DFT results

a-In-Ga-O (cation ratio In:Ga = 1:2), In atom (bonded to 6 O; 3.37 Å from the defect) at interstitial H (charge -1; as H on metal; nearest metals Ga at 1.8 Å, In at 2.0 Å, In at 2.7 Å, Ga at 3.2 Å and In at 3.4 Å) by r2SCAN (remark: not checked against measurements; a learned potential made the glass; usually not the lowest form at this charge; without the cell's charged background, about 0.2 eV higher per unit of positive charge; with the core hole its sign may differ) → In 1s binding energy shift in the initial-state approximation, relative to the In mean in the pristine film -0.34 eV, defect-induced initial-state shift in the In 1s binding energy of the same atom -0.07 eV
Cl-doped α-Ga<sub>2</sub>O<sub>3</sub> (space group R-3c), 1.04% Cl on the O sublattice, 6.5×10²⁰ cm⁻³, periodically repeated neutral dopants, lattice constants fixed at the undoped r2SCAN values, no SOC by r2SCAN (remark: not checked against measurements) → energy shift of the top of the valence band on doping, with the cores of the host atoms lined up -0.012 eV, band-unfolding weight of the VBM state 98 %, chlorine character of the valence band edge 0.8 %, dopant-induced CB edge shift (host-core reference) 0.002 eV, fraction of spectral weight preserved at the conduction band edge 99 %, Cl-projected weight of the conduction-band edge 0.5 %
CCH<sub>2</sub>CH<sub>2</sub>CCCHCHC(a) → CCH<sub>2</sub>CH<sub>2</sub>C(a) + CCHCHC(a) on nitrogen-precovered iridium (111) at 3.9 N nm⁻², periodic surface cell of 1.03 square nanometres by rev-vdW-DF2 (remark: this method missed its lab check on clean surfaces' barriers) → forward barrier E<sub>a</sub>,fwd, referenced to the adsorbed reactant 1.63 eV, E<sub>a</sub> of the reverse step, with the products adsorbed apart as the reference 1.50 eV, transition-state destabilisation relative to the clean surface, both energies referenced to the gas (positive = less stable) 1.35 eV
4H-SiC [P6<sub>3</sub>mc], substitutional Ca impurity at the Si site (Ca<sub>Si</sub>), 4H polytype, charge +1, spin 3/2, on the quasi-cubic site of Si, about Cs symmetry, nucleus: Si with 4 C at 1.86 to 1.89 Å, 1.86 Å from the atom with the most spin, mean of 6 alike by PBEsol on HSE06 geometries (remark: a state with opposed spins is lower; the ground state is unsure) → Voronoi spin population of the atom 0.008 electrons
SiMe4 adsorbed on bare bixbyite Y2O3(111), associative (non-dissociative) adsorption at 0.52 nm⁻² by HSE06-D3//r2SCAN+rVV10 (remark: not checked against measurements) → adsorption energy (negative if bound) -0.98 eV
GaN(10-10), with one F on each top Ga and one H on each top N, O atom (in Cl2MoO2; bonded to Mo, and to Ga of the surface) of reacted MoO2Cl2 (turned into Cl2FMoO2 (with F from the slab, on F and Ga)), adsorbed at an areal density of 1.01/nm² by HSE06 ΔSCF on r2SCAN+rVV10 geometries (remark: its lab check passed, but had no case like this; other products may be lower) → O 1s binding energy (referenced to the vacuum level of the adsorbate-free surface, calibrated to one measured line) 537.07 eV
interstitial hydrogen near the interface of an Al<sub>2</sub>O<sub>3</sub> layer on In-terminated InAs(001), 2.0 Å into the InAs from interface 2, the lower cation-terminated (001) face of InAs against Al2O3, bonded to 1 As at charge +1, bonded to 1 In at charge -1 by TASK (remark: one site in one model; a metastable level in HSE06; the same calculation in HSE06 missed its lab check) → ε(0/-1) − E<sub>VBM</sub>, InAs 0.35 eV
Mo<sub>3</sub>Al [Pm-3n], vacancy-assisted Be migration, initial Be substitution on the Mo sublattice with an Mo vacancy, most stable pair places Be on an Al site, chemical-potential bounds set by the pure elements or zero vacancy formation energy, no other compounds considered by optB86b-vdW on r2SCAN geometries (remark: the same calculation in r2SCAN missed its lab check; an upper bound; diffusion in real samples may be far faster) → diffusion activation energy at the equilibrium vacancy concentration under Mo-rich conditions 5.18 eV, diffusion activation energy at the equilibrium vacancy concentration under Al-rich conditions 4.88 eV